[HSE06 on r²SCAN geometries] amorphous InGaZnO4, O atom (bonded to 2 In and 1 Ga; 2.94 Å from the defect) at an O vacancy holding one H (charge -1; as H on metal; the missing O was bonded to 2 In and 1 Ga; nearest metals Ga at 2.1 Å, Ga at 2.3 Å, In at 2.6 Å, In at 2.8 Å and In at 3.5 Å) (remark: such values missed their lab check; a learned potential made the glass; it may ionize in a larger cell; metals trap two of the electrons, and in HSE06 such forms are almost never as stable as charge +1): C_Q(¹⁷O) = 5.03 MHz